Computed values

GaRhLi2 (No. 216) by r²SCAN => net magnetization 0.00 μB per atom
Zn4AuRh3 (No. 47) by r²SCAN => net magnetization 0.00 μB per atom
Ba3RhC3N3 (No. 176) by r²SCAN => net magnetization 0.00 μB per atom
La5Si3O13 (No. 176) by r²SCAN => net magnetization 0.00 μB per atom